Computed values

We ran hybrid DFT (HSE06) on AlO$_{4}$V$_{2}$ (I4$_{1}$md) and found that its highest magnetic moment on any atom is 1.81 μB, its spontaneous magnetization is 0.00 T and its energy advantage of parallel spin alignment over the best alternative arrangement is -230 meV per magnetic atom. When an Ag$_{4}$Cu$_{4}$F$_{32}$K$_{5}$Tb(110) slab (P4) is calculated with DFT (r2SCAN), the surface energy is 0.30 J/m². When BiK$_{3}$Te$_{3}$ (P2$_{1}$3) is calculated with r2SCAN+rVV10, the magnetization M is 0.00 μ_B/atom. When AsScSe$_{3}$ (Pnma) (no spin) is calculated with r2SCAN+rVV10, the mass density is 4.70 g/cm^3 and the cohesive energy is 4.09 eV atom⁻¹. We ran DFT (r2SCAN) on Fe$_{2}$SiTa$_{3}$ (C2) and found that its atomic volume is 14.4 Å^3/atom. When BiK$_{15}$O$_{20}$P$_{4}$ (I-4) is calculated with DFT (r2SCAN), the magnetization M is 0.00 μ_B/atom. When the (0001) surface of HfNbMn4 (P63mc) is calculated with DFT (r2SCAN), the surface energy is 2.44 J/m². We ran DFT (r2SCAN) on LiNV (F-43m) and found that its atomic volume is 9.4 Å^3/atom. We ran DFT (PBEsol) on an Ac$_{2}$CoN$_{2}$(211) slab (I4/mmm) and found that its vacuum work function is 2.11 eV. We ran DFT (r2SCAN) on AlIrS$_{5}$Sr$_{2}$ (P2$_{1}$/c) and found that its atomic volume is 24.1 Å^3/atom. When F$_{2}$OV$_{2}$ (P-3m1) is calculated with r2SCAN+rVV10, the elastic shear modulus is 47 GPa and the Young's modulus (Y) is 119 GPa. When the (012) surface of YCoAl4 (Pmma) (no spin) is calculated with DFT (r2SCAN), the surface energy is 1.50 J/m².